- CoPt₃O₆ (Cmmm): hybrid DFT (HSE06) calculated least direct gap 1.34 eV